First-principles data

tetragonal Tm2Ba3O5Cl2 (I4/mmm, no. 139) was studied in DFT (r2SCAN) (remark: 4f levels left out), where its energy above hull (E_hull) equals 0.0 meV per atom and its density equals 6.34 g/cm^3.
Within HSE06 + SOC, 1T-PtS2 (P-3m1) is found to have an intrinsic carrier concentration at 600 K of 6.4e+14 cm⁻³ and an intrinsic carrier concentration at 900 K of 9e+16 cm⁻³.
trigonal PtCaGeO6 (P-31c, no. 163) (absolute temperature 300 K) was studied in DFT (r2SCAN), where its frequency below which phonons contribute 50% of κ_L equals 80 cm⁻¹ and its frequency below which phonons contribute 90% of κ_L equals 145 cm⁻¹.
Within DFT (r2SCAN), cubic Ta3Sb (Pm-3n, no. 223) (remark: without LO-TO splitting) is found to have a highest-frequency Γ mode without LO–TO splitting of 217 cm⁻¹.
Within r2SCAN+rVV10, BaCaZnP2 (Cmc21) is found to have a specific heat at constant volume at 298 K of 0.382 J/(g K).
N-type conduction in cubic SnZrSrBaO6 (F-43m, no. 216) was studied in r2SCAN + SOC, where its S (600 K, doping 1e+18 cm⁻³) equals -653 μV K⁻¹, its S (600 K, doping 1e+19 cm⁻³) equals -456 μV K⁻¹, its S (600 K, doping 1e+20 cm⁻³) equals -272 μV K⁻¹ and its S (600 K, doping 1e+21 cm⁻³) equals -138 μV K⁻¹.
P-type conduction in monoclinic HgMgS2 (Cm, no. 8) was studied in r2SCAN + SOC, where its maximum PF/τ at 300 K with a Seebeck coefficient of at least 100 μV/K in magnitude equals 8.0 ×10¹⁰ W/(m K² s).
monoclinic CdS2O7 (cadmium pyrosulfate) (P21/c, no. 14) was studied in DFT (r2SCAN), where its specific heat at constant volume at 298 K equals 0.557 J/(g K).